Computed values

Compound	Space group	System	experiment	Method	Remark	Result
fluorite CdF2	Fm-3m	(111) surface, 9.5 Å film	CdF2 (Fm-3m): ionisation energy = 11.7 eV (photoemission threshold, Ar-sputtered and annealed surface, UPS)	DFT-PBE	-	VBM depth below vacuum 8.28 eV
CuAlTi2O6	R3, rhombohedral	-	-	BLYP	-	calculated Eg 1.08 eV
boron phosphide	P6_3/mmc, hexagonal	2D sheet, 2 layers thick	-	DFT-PBE	-	directional harmonic mean hole mass ⟨1/mh*⟩⁻¹ 0.138 m_0
Al6P2As3Sb	Cm	(010) surface, 6.1 Å film	-	SCAN	-	calculated lowest direct bandgap 1.419 eV
Ti3CN2	I4/mmm, tetragonal	neutral V_Ti (next to 4 C and 2 N), supercell size: 30 atoms	-	DFT-PBEsol	-	average outward movement of the atoms coordinating the defect site 0.040 Å; largest atomic shift in the host crystal 0.089 Å
VCoCu	Imm2, orthorhombic	(0 1 0) surface plane, slab thickness = 14.0 Å	-	DFT-PBE	doubtful: it includes the strain energy of another functional's geometry	surface formation energy 3.00 J m-2
IrPd2NiGe2	P2_1/m, monoclinic	-	-	SevenNet-0 (machine-learned potential)	-	lowest optical phonon frequency at Γ (imaginary shown as negative) 49.77 cm-1
1T-tantalum(IV) sulfide	-	Br_S, 1 out of 18	-	r2SCAN+D3(BJ)	-	substitutional energy -0.31 eV
yttrium mononitride	Fm-3m, cubic	(0 0 1) surface plane, slab thickness = 12.1 Å	-	DFT (LDA)	-	average nearest-neighbor distance ⟨dNN⟩ 2.329 Å; slab thickness between the outermost nuclei 9.506 Å; shortest interatomic contact 2.297 Å
InAlGa2O6	R3	-	-	DFT-PBE	-	formation energy per atom -2.02 eV atom⁻¹
ordered W0.25Mo0.75S2	Pmm2, orthorhombic	neutral V_S (site 2 of 4), supercell size: 24 atoms	-	HSE06@PBE	-	calculated largest energy gap near the Fermi level 0.761 eV; calculated HOMO-LUMO gap 0.761 eV
ScInN2	-	(11-20) film, about 7 Å thick	-	DFT-HSE06	-	calculated lowest direct bandgap 2.504 eV
dhcp aluminum	P6_3/mmc, hexagonal	(10-11) surface plane, slab thickness = 7.8 Å	Al (Fm-3m): mean surface energy = 1.14 J/m² (at 23-32% of melting temperature, possibly oxidized surface, void annealing)	DFT-PBE	-	surface formation energy 0.87 J m-2
indium(III) phosphide	-	(1 1 0) surface plane, slab thickness = 10.5 Å	ionisation energy = 5.69 eV (zincblende, (110) face, 300 K, photoemission)	DFT-PBE	-	VBM depth below vacuum 5.18 eV
monoclinic ZrO2	P21/c	(001) surface, 5.3 Å film	ZrO2 (monoclinic, P21/c): mean surface energy = 3.4 J/m² (surface enthalpy, anhydrous surface, averaged over facets, calorimetry on nanoparticles)	DFT-PBE	-	surface formation energy 1.04 J m-2
ordered Sc0.5Al0.5N	P3m1, trigonal	(11-20) surface plane, slab thickness = 6.7 Å	-	DFT-HSE06	-	electron affinity 1.82 eV
wurtzite aluminum antimonide	-	(11-20) surface plane, slab thickness = 6.5 Å	AlSb (phase not stated): ionisation energy = 5.22 eV (photothreshold)	DFT-PBEsol	-	VBM depth below vacuum 5.05 eV
rock salt tin(II) telluride	-	-	-	HSEsol	-	calculated HOMO-LUMO gap 0.148 eV
AlN	Fm-3m	-	AlN (wurtzite, P63mc): band gap = 6.2 eV (298 K)	DFT (LDA)	-	calculated Eg 4.57 eV
ordered Sn0.25Si0.75	Fmm2, orthorhombic	-	-	GFN1-xTB (tight binding)	-	bulk modulus B0 76 GPa
B1 lithium chloride	-	(1 1 0) surface plane, slab thickness = 14.3 Å	-	DFT-PBE	doubtful: it includes the strain energy of another functional's geometry	surface formation energy 0.29 J m-2
Ga5AsSb4	I-4	(100) surface, 19.0 Å film	-	MACE-MPA-0 (machine-learned potential)	-	surface formation energy 0.61 J m-2
Si2GeN4	P2_1/m, monoclinic	C_N (site 4 of 4), 1 out of 16	-	DFT-PBE	-	unit-cell parameter a 7.833 Å; unit-cell parameter b 3.002 Å; unit cell dimension c 7.854 Å; average bond length at the dopant site (3 nearest neighbors) 1.823 Å; change in average atomic volume 1.333 %
Sc2SeS2	-	2D sheet	-	LAK	-	electron affinity 5.00 eV